formula, space group, functional, remark, result, expt.
P63/mmc Re(0001) on Fdd2 PdF4(100), -, r2SCAN+rVV10, -, shortest distance across 1.88 Å; interface dipole -4.59 eV, -
Ta2C (01−11) (anti-CdI2 structure) with a Pb (111) overlayer, -, r2SCAN+rVV10, -, work of separation 1.73 J/m²; work of adhesion (at most twice the metal's surface energy) 0.931 J/m²; contact angle 0 degrees; spacing 2.47 Å, -
MgO2, Pa-3, r²SCAN, -, energy of formation -1.87 eV per atom, formation enthalpy -148.9 kcal/mol (298 K)
ScPd3 (100) grown on VN (100), -, r2SCAN+rVV10, -, work of separation 2.90 J/m²; shortest distance across 2.08 Å; contact potential 0.284 eV, -
cubic GaN (110) grown on CaCN2 (01-12), -, r2SCAN+rVV10, -, work of separation 0.972 J/m²; shortest distance across 2.06 Å; interface dipole 1.53 eV, -
FeGa3 (001) grown on Cu2CdSiTe4 (001), -, r2SCAN+rVV10, -, work of separation 1.06 J/m²; shortest distance across 2.44 Å; interface dipole 0.250 eV, -
CdS (10-10) with a Ca overlayer, -, r²SCAN, -, interface energy -5.03 J/m², -
KTaO3 (110) grown on BiAlO3 (11-20), -, r2SCAN+rVV10, -, shortest distance across 1.91 Å, -
AlSb (001) with a C49-TiSi2 overlayer, -, r2SCAN with HSE06 band edges, this method failed a lab check: a barrier's change between two contacts on one III–V crystal; this method failed a lab check: a barrier's change between two nitrides or other such compounds on Si or Ge, electron barrier 0.885 eV; hole barrier 0.686 eV, -
YIr2 (111) grown on YRh2 (111), -, r2SCAN+rVV10, -, work of separation 4.96 J/m²; shortest distance across 2.64 Å; contact potential 1.09 eV, -
WC (11-20) grown on NbAs2 (10-1), -, r2SCAN+rVV10, -, work of separation 2.15 J/m²; shortest distance across 1.95 Å; contact potential -0.333 eV, -
BiAlO3 (11-20) grown on GaP (110), -, r2SCAN+rVV10, -, work of separation 1.70 J/m²; shortest distance across 1.86 Å; interface dipole -0.162 eV, -